First-principles data

(10-16)[1-210] symmetric tilt grain boundary in hcp Hf by r²SCAN (remark: not checked against measurements) => work of separation to the crystal's plain, relaxed faces 3.13 J/m², work of cleaving the perfect crystal on the boundary's planes 4.10 J/m²